According to PBE+D3(BJ), the orthorhombic In5P4As(100) surface in Imm2 (slab thickness = 8.5 Å) has an electron affinity of 4.03 eV.

At the HSEsol level, a sheet of MoO3-II in P21/m (2 layers) shows an electron affinity of 6.44 eV. When MoO3 (Pnma) is measured, the electron affinity is 6.4 eV.

At the r2SCAN level, the (110) face of metacinnabar (mercuric sulfide) (slab thickness = 10.4 Å) shows an electron affinity of 4.90 eV.

According to PBE, the orthorhombic cadmium antimonide(001) surface in Pbca (slab thickness = 4.4 Å) has an electron affinity of 3.43 eV.

At the r²SCAN+rVV10 level, the (10-10) surface of MgZnSe2 in R-3m (4.4 Å film) shows an electron affinity of 4.29 eV.

At the r²SCAN+D4 level, the β-silver(I) telluride(010) surface (slab thickness = 6.8 Å) shows an electron affinity of 4.04 eV.

According to PBE, the tetragonal lanthanum niobate(001) surface (slab thickness = 11.7 Å) has an electron affinity of 3.01 eV.

According to rev-vdW-DF2, the orthorhombic strontium arsenide Sr3As4(010) surface in Fdd2 (slab thickness = 8.9 Å) has an electron affinity of 2.77 eV.

At the HSE06@PBE level, a nanosheet of hexagonal boron nitride in P-6m2 (3-layer) shows an electron affinity of 0.83 eV. In experiments on BN (cubic, F-43m), the electron affinity is -0.3 eV.

According to PBEsol, the (11-20) surface of YCuTe2 in P3m1 (8.6 Å film) has an electron affinity of 3.61 eV.

At the PBE level, the trigonal InGa2SbAs2(11-20) surface in P3m1 (slab thickness = 8.6 Å) shows an electron affinity of 3.94 eV.

At the PBEsol+D3 level, the chalcopyrite zinc tin phosphide(110) surface in I-42d (slab thickness = 6.0 Å) shows an electron affinity of 5.11 eV. Experiment gives ZnSnP2 (chalcopyrite, I-42d) an electron affinity of 4.25 eV.